Electrons in Ag2In2SeS3 (C2) was studied in r²SCAN with spin–orbit coupling (remark: The undoped crystal's own electrons and holes change the coefficient by 10 μV/K or more up to 10¹⁸ per cm³ at 900 K, and the second set's often at heavier doping and lower temperature too. Those values hang on the gap, and on giving electrons and holes the same relaxation time. r2SCAN usually makes a gap too narrow. HSE06 gives these bands a gap of 1.36 eV), where its peak thermoelectric power factor per relaxation time at 300 K equals 1.3 ×10¹⁰ W/(m K² s), its peak thermoelectric power factor per relaxation time at 600 K equals 3.7 ×10¹⁰ W/(m K² s) and its peak thermoelectric power factor per relaxation time at 900 K equals 6.7 ×10¹⁰ W/(m K² s).
Conduction-band electrons in NaBaPdH3 (P63/mmc) was studied in HSE06 with spin–orbit coupling, where its maximum power factor divided by relaxation time at 300 K with a Seebeck coefficient magnitude of at least 100 μV/K equals 30 ×10¹⁰ W/(m K² s).
P-type conduction in ordered Hf0.5Ti0.5O2 (I-4m2) was studied in HSE06 with spin–orbit coupling, where its peak thermoelectric power factor per relaxation time at 300 K equals 11 ×10¹⁰ W/(m K² s), its peak thermoelectric power factor per relaxation time at 600 K equals 27 ×10¹⁰ W/(m K² s) and its peak thermoelectric power factor per relaxation time at 900 K equals 43 ×10¹⁰ W/(m K² s).
Conduction-band electrons in C10H24BrN2NaO5 (C2) was studied in r²SCAN with spin–orbit coupling (remark: The electrons are so heavy that they may hop rather than move in bands, which the calculation assumes), where its peak thermoelectric power factor per relaxation time at 300 K equals 7.5 ×10¹⁰ W/(m K² s), its peak thermoelectric power factor per relaxation time at 600 K equals 7.7 ×10¹⁰ W/(m K² s) and its peak thermoelectric power factor per relaxation time at 900 K equals 7.7 ×10¹⁰ W/(m K² s).
Holes in Y3WB7 (Cmcm) was studied in r²SCAN with spin–orbit coupling (remark: The undoped crystal's own electrons and holes change the coefficient by 10 μV/K or more up to 10²¹ per cm³ at 300 K, up to 10²¹ at 600 K and up to 10²¹ at 900 K, and the second set's often at heavier doping and lower temperature too. Those values, of which some even have their sign reversed, hang on the overlap, and on giving electrons and holes the same relaxation time. r2SCAN can close a real gap. HSE06 gives these bands no gap), where its peak thermoelectric power factor per relaxation time at 300 K equals 12 ×10¹⁰ W/(m K² s), its peak thermoelectric power factor per relaxation time at 600 K equals 8.9 ×10¹⁰ W/(m K² s) and its peak thermoelectric power factor per relaxation time at 900 K equals 3.5 ×10¹⁰ W/(m K² s).
Within HSE06 with spin–orbit coupling, p-type conduction in CaYCuSeS2 (Cmcm) is found to have a peak thermoelectric power factor per relaxation time at 300 K of 11 ×10¹⁰ W/(m K² s), a peak thermoelectric power factor per relaxation time at 600 K of 27 ×10¹⁰ W/(m K² s) and a peak thermoelectric power factor per relaxation time at 900 K of 40 ×10¹⁰ W/(m K² s).
Within r²SCAN with spin–orbit coupling, electrons in InS (P-6m2) is found to have a maximum power factor divided by relaxation time at 600 K with a Seebeck coefficient magnitude of at least 100 μV/K of 4.6 ×10¹⁰ W/(m K² s).
Conduction-band electrons in Cu2MgIn2S5 (Cm) was studied in HSE06 with spin–orbit coupling, where its peak thermoelectric power factor per relaxation time at 300 K equals 1.7 ×10¹⁰ W/(m K² s), its peak thermoelectric power factor per relaxation time at 600 K equals 4.6 ×10¹⁰ W/(m K² s) and its peak thermoelectric power factor per relaxation time at 900 K equals 8.2 ×10¹⁰ W/(m K² s).